Computed values

Compound & Space group & Theory & Remark & Mixing enthalpy with respect to Pm GeSi$_2$N$_4$ and Pm HfSi$_2$N$_4$ [meV atom⁻¹] \\
\hline
HfGeSi4N8 & Pm & optB86b-vdW & doubtful: it includes the strain energy of another functional's geometry & 22.21 \\